{"compound": "tetragonal ordered BaZr0.75Hf0.25O3", "space_group": "P4/mmm", "method": "DFT-PBEsol", "mean electron effective mass [electron masses]": 0.49}
{"compound": "rhombohedral InAlO3 (indium aluminum oxide)", "space_group": "R-3c", "system": "same cell size and shape as YAlO3", "method": "DFT (r2SCAN)", "mean electron effective mass [electron masses]": 0.29}